DFT results

We ran DFT (r2SCAN) on Mg$_{6}$InGa (space group P4/mmm) and found that its states at the Fermi level is 0.38 per eV per atom.
We ran DFT (r2SCAN) on Mn$_{3}$AsN (space group I4/mcm) and found that its states at the Fermi level is 0.092 per eV per atom.
We ran DFT (r2SCAN) on Ni$_{4}$Al (space group Imma) and found that its states at the Fermi level is 0.62 per eV per atom.
When NiPd$_{2}$Pt$_{5}$ (space group I4/mmm) is calculated with DFT (r2SCAN), the states at the Fermi level is 1.03 per eV per atom.
We ran DFT (r2SCAN) on PaCuPO (space group P4/nmm) and found that its states at the Fermi level is 0.48 per eV per atom.
When Ni6GeTe2 (space group I4mm) is calculated with DFT (r2SCAN), the states at the Fermi level is 0.56 per eV per atom.
When GdPdPtIn (space group P6$_{3}$mc) is calculated with DFT (r2SCAN), the states at the Fermi level is 0.52 per eV per atom.
We ran DFT (r2SCAN) on Ca$_{2}$Ni$_{3}$P$_{4}$ (space group P-4m2) and found that its states at the Fermi level is 0.45 per eV per atom.